Simulation summary

formula & symmetry & case & method & remark & result \\
\hline
Ba$_{2}$Bi$_{2}$Ca$_{2}$Se & I4/mmm & electrons in the conduction band & r²SCAN + SOC & The undoped crystal's own electrons and holes change the coefficient by 10 μV/K or more up to 10¹⁸ per cm³ at 600 K and up to 10¹⁹ at 900 K, and the second set's often at heavier doping and lower temperature too. Those values hang on the gap, and on giving electrons and holes the same relaxation time. r2SCAN usually makes a gap too narrow. HSE06 gives these bands a gap of 0.45 eV & maximum power factor divided by relaxation time at 600 K with a Seebeck coefficient magnitude of at least 100 μV/K 7.2 ×10¹⁰ W/(m K² s) \\
In$_{4}$Ir$_{4}$Sr$_{3}$ & I$\bar{4}$3m & - & DFT-r2SCAN & - & magnitude of the Ir quadrupole coupling constant 283 MHz; maximum iridium nuclear quadrupole resonance (NQR) frequency 141 MHz \\
Ba$_{2}$InTaO$_{6}$ (barium indium tantalate) & Fm$\bar{3}$m & indium monovacancy (V$_{\mathrm{In}}$), in the growth that favours it most & r²SCAN with HSE06 band edges & - & ΔE$_{f}$(q = +1) with the Fermi energy at the VBM 3.51 eV \\
YPtZn11 & C2/m & - & DFT-r2SCAN & - & electric field gradient (EFG) V$_{zz}$ at platinum nuclei -3.49 ×10²¹ V/m²; EFG asymmetry parameter η at the Pt site 0.09 \\
La$_{2}$Rh$_{3}$RuSi$_{4}$ & P$\bar{4}$m2 & - & DFT-r2SCAN & - & lowest-energy plasmon 14.82 eV; spectral width of the hyperbolic regime 0.00 eV \\
LuNbO$_{4}$ (lutetium orthoniobate) & P2/c & p-type conduction & HSE06 + SOC & - & thermopower S with 1e+18 carriers/cm³ at 900 K 800 uV/K; thermopower S with 1e+19 carriers/cm³ at 900 K 602 uV/K; thermopower S with 1e+20 carriers/cm³ at 900 K 406 uV/K; thermopower S with 1e+21 carriers/cm³ at 900 K 229 uV/K \\
Mg$_{6}$SrY$_{5}$ & Immm & - & DFT-r2SCAN & - & electric field gradient (EFG) V$_{zz}$ at strontium nuclei 0.82 ×10²¹ V/m²; EFG asymmetry parameter η at the Sr site 0.74; magnitude of the Sr quadrupole coupling constant 6.05 MHz; maximum strontium nuclear quadrupole resonance (NQR) frequency 0.962 MHz \\
GeOSc & P4/nmm & - & DFT-r2SCAN & - & light transmittance τ$_{v}$ of a 10 nm layer 33 % \\
P$\bar{4}$3m Cu$_{3}$TaSe$_{4}$(110)/I$\bar{4}$2d ZnGeAs$_{2}$(110) & - & - & r²SCAN+rVV10 & - & interfacial work of separation 0.63 J/m²; interface dipole 1.60 eV \\
monoclinic zinc tungsten oxide & - & interstitial zinc (Zn$_{\mathrm{i}}$) & DFT-HSE06 & further charges may be stable & (+/0) thermodynamic transition level above the valence band edge 3.94 eV; (+/0) thermodynamic transition level below the conduction band edge 0.45 eV \\
Co$_{9}$NbTi$_{2}$ & R$\bar{3}$m & - & r²SCAN + SOC & - & Ti orbital moment for magnetization along the c axis -0.027 μB; titanium orbital moment m$_{orb}$ for S ∥ a -0.032 μB \\
Ag$_{6}$Au$_{2}$Zn & C2/m & - & DFT-r2SCAN & - & electric field gradient (EFG) V$_{zz}$ at gold nuclei -4.52 ×10²¹ V/m²; EFG asymmetry parameter η at the Au site 0.66; magnitude of the Au quadrupole coupling constant 59.8 MHz; maximum gold nuclear quadrupole resonance (NQR) frequency 32.0 MHz \\
Cr$_{2}$Eu$_{2}$F$_{11}$Fr & I4/mmm & - & r²SCAN+U & - & Curie–Weiss temperature -8.9 K \\
Ir$_{5}$MnV$_{4}$ & P4/mmm & - & DFT-r2SCAN & - & DOS at the Fermi level 0.75 per eV per atom \\
I$\bar{4}$2d CuInSe$_{2}$(110)/Pna2$_{1}$ BiInO$_{3}$(100) & - & - & r²SCAN+rVV10 with HSE06 band edges & this method missed its lab check & conduction band offset ΔE$_{c}$ (positive if lower in the substrate) -1.20 eV \\
AlC$_{2}$Zr$_{3}$ MAX phase & P6$_{3}$/mmc & p-type conduction & HSE06 + SOC & - & thermopower S with 1e+18 carriers/cm³ at 300 K 4 uV/K; thermopower S with 1e+19 carriers/cm³ at 300 K 4 uV/K; thermopower S with 1e+20 carriers/cm³ at 300 K 4 uV/K; thermopower S with 1e+21 carriers/cm³ at 300 K 6 uV/K \\